compound & space group & system & theory & result \\
\hline
terlinguaite (Hg$_{2}$OCl) & - & neutral v$_\text{O}$ defect, supercell size: 32 atoms & HSE06 & calculated largest gap near E$_{F}$ 2.111 eV; calculated electronic gap between occupied and empty levels 2.111 eV \\
Bi$_{2}$InPd$_{6}$(10$\bar{1}$0) surface & P$\bar{6}$2m, no. 189 & 13.0 Å thick & MACE-MPA-0 (machine-learned potential) & surface energy per unit area 0.87 J m⁻² \\